Computed values

We ran DFT-PBEsol on the (11-20) face of BaSr2Ca4 (P3m1) (4.0 Å film) (remark: doubtful) and found that its average DOS within approximately ±0.2 eV of the Fermi level is 1.614 states/eV per atom.